Calculated properties

At the r²SCAN with HSE06 band edges level, a Si self-interstitial (Si_i) in K2NiF4-type Ca2SiO4 (I4/mmm) (at the allowed chemical potentials that minimize its formation energy) shows a formation energy in the +3 charge state with the Fermi level at the valence band maximum of -1.71 eV and a formation energy in the +2 charge state with the Fermi level at the valence band maximum of 1.09 eV.
According to r2SCAN meta-GGA, Y2IrPtIn4 (Amm2) has a principal EFG component Vzz at the Ir site of 6.82 ×10²¹ V/m², an electric field gradient asymmetry η at the iridium nucleus of 0.87, a magnitude of the Ir quadrupole coupling constant of 135 MHz, a maximum iridium nuclear quadrupole resonance (NQR) frequency of 75.3 MHz, a principal EFG component Vzz at the Pt site of 8.34 ×10²¹ V/m² and an electric field gradient asymmetry η at the platinum nucleus of 0.35.
At the r²SCAN with HSE06 band edges level, N on O's site in La2SiO4Se (Pbcm) (site 8e at 0.45 0.23 0.62, in the growth that favours it most) shows a formation energy in the 0 charge state with the Fermi level at the valence band maximum of 1.25 eV.
At the r2SCAN meta-GGA level, Au-197 Moessbauer spectrometry of AgAu2 (Immm) shows a ΔEQ(Au) of -0.28 mm/s, a principal EFG component Vzz at the Au site of -2.53 ×10²¹ V/m² and an electric field gradient asymmetry η at the gold nucleus of 0.57.
According to r2SCAN meta-GGA, Ir-193 Moessbauer spectrometry of Hf3Ir2Au3 (P-62m) has a ΔEQ(Ir) of 3.29 mm/s, a principal EFG component Vzz at the Ir site of 21.4 ×10²¹ V/m² and an electric field gradient asymmetry η at the iridium nucleus of 0.00.
According to r²SCAN + spin-orbit coupling, Gd2TeSe2 (Immm) has a magnetocrystalline anisotropy constant of 0.28 MJ/m³ and an E_MAE of 0.14 meV per magnetic atom.
According to r2SCAN meta-GGA, Ca4YO(BO3)3 (Cm) (T/K = 300) has a percent 4-phonon contribution to τ⁻¹ of heat-carrying phonons of 24 and a tunnelling contribution as a percentage of thermal conductivity of 30.
At the r2SCAN meta-GGA level, La4PdCu (P4/mcc) shows a principal EFG component Vzz at the La site of -10.9 ×10²¹ V/m², an electric field gradient asymmetry η at the lanthanum nucleus of 0.84, a magnitude of the La quadrupole coupling constant of 54.5 MHz and a maximum lanthanum nuclear quadrupole resonance (NQR) frequency of 10.8 MHz.
At the r²SCAN with HSE06 band edges level, a N substitutional on O (N_O) in La3SbO3 (C2/m) (Wyckoff position 4i (0.34, 0, 0.99), at the chemical potential limit that most favours the defect) shows a formation energy in the 0 charge state with the Fermi level at the valence band maximum of 0.03 eV and a formation energy in the -1 charge state with the Fermi level at the valence band maximum of 0.04 eV.
According to r²SCAN + spin-orbit coupling, Hf2CoPdCu2Al2 (P-4m2) has an orbital moment μL of Hf for spins parallel to the c axis of 0.006 μ_B and an orbital moment μL of Hf for spins parallel to the a axis of 0.004 μ_B.
At the r2SCAN meta-GGA level, a Pt/InAlAs2(110) Schottky junction shows an interface energy E_int of -0.95 J/m^2.
According to HSE06+D3, spinel LiTi2O4 has a theoretical band gap Eg of 0.62 eV.
At the r2SCAN meta-GGA level, Sr2ZrIrO6 (I4/m) shows an Ir-site μ_spin magnitude (incl. SOC) of 0.03 μ_B and a total spin mag. moment incl. SO coupling of 0.07 μB per formula unit.
At the r²SCAN+rVV10 with HSE06 band edges level, Ho on Bi's site in Bi2S6O21 (P-1) (site 2i at 0.34 0.41 0.72, in the growth that favours it most) (remark: Its formation energy is below zero at every Fermi level, so either the crystal takes up this defect in bulk, or a competing phase that would limit it isn't listed) shows a formation energy in the 0 charge state with the Fermi level at the valence band maximum of -0.76 eV.
At the r2SCAN meta-GGA level, Ir-193 Moessbauer spectrometry of YScIr (C2/m) shows a ΔEQ(Ir) of 1.54 mm/s, a principal EFG component Vzz at the Ir site of 9.52 ×10²¹ V/m² and an electric field gradient asymmetry η at the iridium nucleus of 0.56.
According to r²SCAN+rVV10 with HSE06 band edges, the Sb2Se3(100) (Pnma)/BiSe2(100) (C2/m) heterojunction has a VBO (Sb2Se3 − BiSe2) of -0.55 eV and a CBO (Sb2Se3 − BiSe2) of 0.09 eV.
At the HSE06 hybrid DFT level, an Al self-interstitial (Al_i) in GaAl2N3 (Cm) (remark: further charges may be stable) shows an ε(3+/+) − Ev of 2.70 eV and an Ec − ε(3+/+) of 1.98 eV.
At the r²SCAN + spin-orbit coupling level, V2MoSiO6 (P1) shows a magnetocrystalline anisotropy constant of 0.31 MJ/m³, an E_MAE of 0.064 meV per magnetic atom, an anisotropy field Ba of 3.3 T, a κ (magnetic hardness) of 2.67 and a theoretical maximum energy product of 11 kJ/m³.
At the r2SCAN meta-GGA level, Ti3NbIr2 (Cmmm) shows a principal EFG component Vzz at the Ir site of 14.0 ×10²¹ V/m² and an electric field gradient asymmetry η at the iridium nucleus of 0.06.
At the r2SCAN meta-GGA level, Au-197 Moessbauer spectrometry of Y2MgAu4In (P4/mmm) shows a ΔEQ(Au) of 0.12 mm/s, a principal EFG component Vzz at the Au site of 1.11 ×10²¹ V/m² and an electric field gradient asymmetry η at the gold nucleus of 0.33.
At the r2SCAN meta-GGA level, a neutral vacancy on the Ta sublattice (V_Ta) in Zr3Ta2C5 (R-3m) (in the tantalum-rich limit) shows a defect formation energy without geometry optimisation of 7.45 eV.
At the r2SCAN meta-GGA level, SrIr2GeSi (I4mm) shows a principal EFG component Vzz at the Ir site of -5.07 ×10²¹ V/m² and an electric field gradient asymmetry η at the iridium nucleus of 0.46.
At the r²SCAN + spin-orbit coupling level, InCrF4 (C2/m) shows a μ_orb of Cr (spins ∥ [1 0 0.05]) of -0.026 μ_B.
According to G0W0 and the Wannier-Mott model, for the lowest exciton, which may be dark or indirect, skutterudite CoSb3 (r2SCAN-optimized structure) (remark: with the binding by the Wannier–Mott model) has a theoretical optical band gap of 0.62 eV. Measurements on CoSb3 (Im-3) find a band gap of 0.23 eV (skutterudite).